First-principles data

Formula; Space group; System; Method; Remark; Result; observed
Ga2TeSe; P-6m2; -; PBE+D3(BJ); -; "shear modulus (Hill average) 17.78 GPa; Young's modulus (Hill average) 44.38 GPa; elastic constant C11 80.71 GPa; elastic constant C12 21.22 GPa; elastic constant C13 10.91 GPa"; -
MnFeW2O8; C2/m; -; PBE+U; -; calculated gap between filled and empty bands at the mesh's k-points, which can be wider than the band gap (0 if under 0.1 eV) 3.16 eV; -
Ge5Si; Imm2, no. 44; -; PBEsol; -; "lattice constant a 3.996 Å; lattice constant b 11.97 Å; lattice constant c 5.631 Å; density 4.825 g/cm³; mean distance to the nearest neighbour 2.425 Å; shortest distance from Ge to its first shell of neighbours 2.406 Å"; -
GaO3Sc; Cm, no. 8; -2.4% biaxial strain in the (010) plane; PBE; -; mean electron mass 0.39 electron masses; -
ordered In0.5Ga0.5Te; I4/mcm, no. 140; -; HSE06; -; calculated band gap 0.00 eV; -
cubic BaO3Zr; Pm-3m, no. 221; started as Amm2; GW (G₀W₀@PBE); -; calculated band gap 4.51 eV; band gap = 5.3 eV (cubic perovskite)
Cr6N2PdRu; P4/mmm, no. 123; -; SevenNet-l3i5 (machine-learned potential); -; volume 11.4 Å³ per atom; -
In2PAs; P-4m2; +3.6% shear strain between [110] and [001]; RPBE; -; lowest optical phonon at the zone centre (negative if imaginary) 57.41 cm⁻¹; -
Al3CuNi; P3m1, no. 156; -; EAM (force field); -; "shear modulus (Hill average) 10.78 GPa; Young's modulus (Hill average) 31.07 GPa; elastic constant C11 104.9 GPa; elastic constant C12 98.49 GPa; elastic constant C13 64.25 GPa; elastic constant C33 125.4 GPa"; -
NbO6Pb2Y; Fm-3m, no. 225; -; SCAN; doubtful; hole mass (harmonic mean over directions) 1.712 m_e; -
ordered NbMoS0.5Se3.5; P3m1, no. 156; -; GFN1-xTB (tight binding); -; volume 18.5 Å³ per atom; -
Mg2CdHg3O6; R3; -; r²SCAN; -; volume 15.2 Å³ per atom; -